Computed values

Calculations on the reaction Hf(NMe2)4 → Hf(NMe2)3* + NMe2* (Hf(NMe2)4 = tetrakis(dimethylamido)hafnium) at a full inhibitor layer of 1,3-dimethylimidazol-2-ylidene (bound by IMe → C5H7N2* + ½ H2; 3.4 per nm²), less one molecule per cell, on W (110), bare (cell footprint 1.48 nm²) with r2SCAN+rVV10 yield an atoms-in-molecules (AIM) charge of the reacting W atom at the transition state of 0.07 e, an atoms-in-molecules (AIM) charge of the reacting Hf atom at the transition state of 2.34 e and an atoms-in-molecules (AIM) charge of the reacting N atom at the transition state of -1.20 e.